* monoclinic FeMn₂V₃ (Pm): r2SCAN density ρ 6.95 g/cm^3, energy above the lowest-energy combination of other phases 182 meV/atom, atomisation energy per atom 4.19 eV/atom, density of states at the Fermi level 0.87 per eV per atom
* monoclinic AuCu₂Ge (P2₁/m): r2SCAN density ρ 11.13 g/cm^3, energy above the lowest-energy combination of other phases 58 meV/atom, atomisation energy per atom 3.75 eV/atom, density of states at the Fermi level 0.29 per eV per atom